r²SCAN run on In-Ga-Zn oxide (amorphous, 2:1:1 metal atomic ratio), O atom (bonded to 1 In, 1 Ga and 2 Zn; 3.87 Å from the defect) at interstitial H (charge -1; as H on metal; nearest metals In at 1.8 Å, In at 1.9 Å, Ga at 2.8 Å, In at 3.4 Å and Ga at 3.5 Å) (remark: such values missed their lab check; a learned potential made the glass; usually not the lowest form at this charge) finished: ¹⁷O quadrupole coupling C_Q (eQV_zz/h) = -2.81 MHz, quadrupolar asymmetry = 0.88
LAK on r2SCAN geometries run on underdense amorphous InGaZnO4 of density 4.75 g/cm³, O atom (bonded to 3 Ga; to 3 Ga and 1 Zn without the defect; 3.82 Å from the defect) at an O vacancy holding one H (charge -1; as H on metal; the missing O was bonded to 2 In and 1 Ga; nearest metals Ga at 1.9 Å, In at 2.0 Å, In at 2.2 Å, Zn at 3.3 Å and Zn at 3.4 Å) (remark: such values missed their lab check; a learned potential made the glass; the structure isn't a minimum in HSE06; metals trap two of the electrons, and in HSE06 such forms are almost never as stable as charge +1) finished: ¹⁷O quadrupole coupling C_Q (eQV_zz/h) = 5.11 MHz
LAK on r2SCAN geometries run on In-Ga-Zn oxide (amorphous, 3:1:1 metal atomic ratio), O atom (bonded to 2 In, 1 Ga and 1 Zn at 2.05 to 2.12 Å), pristine structure from quench run 3 (remark: such values missed their lab check; a learned potential made the glass) finished: ¹⁷O quadrupole coupling C_Q (eQV_zz/h) = 1.73 MHz
LAK on r2SCAN geometries run on In-Ga-Zn oxide (amorphous, 1:2:1 metal atomic ratio), O atom (bonded to 2 In and 1 Ga; 3.60 Å from the defect) at interstitial H (charge -1; as a hydroxyl; nearest metals In at 2.6 Å, Ga at 2.6 Å, In at 2.6 Å, Ga at 2.9 Å and Ga at 3.3 Å) (remark: such values missed their lab check; a learned potential made the glass; metals trap two of the electrons, and in HSE06 such forms are almost never as stable as charge +1; includes a lasting rearrangement of the glass) finished: ¹⁷O quadrupole coupling C_Q (eQV_zz/h) = 5.20 MHz
LAK on r2SCAN geometries run on Ga-Zn-O in the amorphous phase (Ga:Zn at. ratio 1:2), O atom (bonded to 1 Ga and 3 Zn; 3.46 Å from the defect) at interstitial H (charge -1; as a hydroxyl; nearest metals Ga at 2.3 Å, Zn at 2.3 Å, Zn at 2.4 Å, Zn at 2.6 Å and Zn at 2.7 Å) (remark: such values missed their lab check; a learned potential made the glass; metals trap two of the electrons, and in HSE06 such forms are almost never as stable as charge +1; includes a lasting rearrangement of the glass) finished: ¹⁷O quadrupole coupling C_Q (eQV_zz/h) = -1.33 MHz
HSE06 on r2SCAN geometries run on In-Ga-Zn oxide (amorphous, 3:1:2 metal atomic ratio), O atom (bonded to 2 In and 1 Ga; 2.61 Å from the defect) at an O vacancy holding one H (charge +1; as H on metal; the missing O was bonded to 3 In and 1 Ga; nearest metals In at 2.0 Å, In at 2.2 Å, In at 2.3 Å, Ga at 2.8 Å and Zn at 3.2 Å) (remark: such values missed their lab check; a learned potential made the glass) finished: ¹⁷O quadrupole coupling C_Q (eQV_zz/h) = 4.93 MHz
r2SCAN with semicore states run on amorphous In-Ga-Zn oxide (In:Ga:Zn = 2:2:1), O atom (bonded to 1 In, 1 Ga and 2 Zn at 1.87 to 2.47 Å), defect-free, quenched sample 4 (remark: such values missed their lab check; a learned potential made the glass) finished: ¹⁷O quadrupole coupling C_Q (eQV_zz/h) = 3.83 MHz
LAK on r2SCAN geometries run on In-Ga-Zn oxide (amorphous, 2:1:2 metal atomic ratio), O atom (bonded to 3 In and 1 Zn; 3.05 Å from the defect) at an O vacancy holding one H (charge -1; as H on metal; the missing O was bonded to 2 In, 1 Ga and 1 Zn; nearest metals Zn at 1.9 Å, In at 2.0 Å, In at 2.5 Å, Ga at 2.6 Å and Zn at 3.2 Å) (remark: such values missed their lab check; a learned potential made the glass; metals trap two of the electrons, and in HSE06 such forms are almost never as stable as charge +1) finished: ¹⁷O quadrupole coupling C_Q (eQV_zz/h) = 2.17 MHz
LAK on r2SCAN geometries run on Ga2O3 in the amorphous state, O atom (bonded to 3 Ga; 3.59 Å from the defect) at an O vacancy holding two H (charge 0; as two H on metals; the missing O was bonded to 3 Ga; nearest metals Ga at 1.8 Å, Ga at 1.8 Å, Ga at 2.5 Å, Ga at 3.1 Å and Ga at 3.5 Å) (remark: such values missed their lab check; a learned potential made the glass) finished: ¹⁷O quadrupole coupling C_Q (eQV_zz/h) = 4.61 MHz
r²SCAN run on In-Ga-Zn oxide (amorphous, 5:1:3 metal atomic ratio), O atom (bonded to 3 In and 1 Zn at 1.99 to 2.28 Å) (the higher in coupling of 2 such), pristine structure from quench run 3 (remark: such values missed their lab check; a learned potential made the glass) finished: ¹⁷O quadrupole coupling C_Q (eQV_zz/h) = 2.43 MHz, quadrupolar asymmetry = 0.79
LAK on r2SCAN geometries run on In-Ga-Zn oxide (amorphous, 5:1:6 metal atomic ratio), O atom (bonded to 1 In and 3 Zn; 2.90 Å from the defect) at an O vacancy (charge +2; the missing O was bonded to 2 In and 2 Zn; nearest metals Zn at 2.3 Å, In at 2.4 Å, Zn at 2.5 Å, In at 2.6 Å and Zn at 3.0 Å) (remark: such values missed their lab check; a learned potential made the glass) finished: ¹⁷O quadrupole coupling C_Q (eQV_zz/h) = 1.66 MHz
r2SCAN with semicore states run on amorphous In-Ga oxide (In:Ga = 1:1), O atom (bonded to 3 Ga at 1.84 to 2.00 Å), defect-free, quenched sample 4 (remark: such values missed their lab check; a learned potential made the glass) finished: ¹⁷O quadrupole coupling C_Q (eQV_zz/h) = 4.06 MHz